* a free-standing (100) film of 8 cation layers cut from tetragonal (P42/nmc) Hf0.5Zr0.5O2, indexed on a 3.6 × 3.6 × 5.2 Å cell, Hf and Zr in alternate planes, at -1.5% biaxial strain, bare: r2SCAN+rVV10 (remark: not checked against measurements; the film left that phase as it relaxed, and what it became depends on the search) mean bond length of O bound to 3 cations (at the surface) 2.13 Å, mean Bader charge of O bound to 3 cations (at the surface) -1.31 e
* free-standing cubic (P4̄3m) ZrO₂(111) slab with 5 cation layers, at -6% biaxial strain, bare, held to its symmetry: r2SCAN+rVV10 (remark: not checked against measurements; keeps its phase only while its symmetry is held) mean bond length of O bound to 3 cations (at the polarization's positive face) 2.13 Å, mean Bader charge of O bound to 3 cations (at the polarization's positive face) -1.33 e, mean bond length of O bound to 4 cations (at the polarization's positive face) 2.17 Å, mean Bader charge of O bound to 4 cations (at the polarization's positive face) -1.35 e
* M-phase (P21/c) HfO₂ (1̄01) film with 8 layers of metal ions and vacuum on both sides, with 3 × (O added as a peroxide) on each face per 35 Å² cell: r2SCAN+rVV10 (remark: not checked against measurements) mean bond length of O bound to 3 cations (at the surface) 2.08 Å, mean Bader charge of O bound to 3 cations (at the surface) -1.27 e, mean bond length of peroxide O bound to 1 cation (at the surface) 1.99 Å, mean Bader charge of peroxide O bound to 1 cation (at the surface) -0.55 e, mean bond length of peroxide O bound to 2 cations (at the surface) 2.20 Å, mean Bader charge of peroxide O bound to 2 cations (at the surface) -0.64 e